{"formula": "amorphous InGaZnO4", "case": "O atom (bonded to 1 In, 1 Ga and 1 Zn; 3.11 Å from the defect) at an O vacancy holding one H (charge +1; as H on metal; the missing O was bonded to 1 In and 2 Zn; nearest metals Zn at 2.0 Å, In at 2.1 Å, Zn at 2.3 Å, Ga at 2.8 Å and Ga at 3.0 Å)", "xc": "HSE06 on r²SCAN geometries", "remark": "such values missed their lab check; a learned potential made the glass", "quadrupole coupling C_Q of ¹⁷O [MHz]": 5.46}